Computed values

A defect pair of Sr replacing Zr and C replacing O in monoclinic ZrO₂ (space group P2₁/c) (charge -1, spin 1/2, on the O site with 3 Zr at a mean 2.09 Å, about C1 symmetry, nucleus: Zr with 6 O at 2.04 to 2.32 Å and 1 C at 2.27 Å, 2.27 Å from the atom with the most spin) was studied in PBEsol on HSE06 geometries (remark: the isotropic part is numerically unsure by about 3 MHz; the isotropic part lacks core polarization), where its ⁹¹Zr isotropic hyperfine coupling constant equals 10.4 MHz.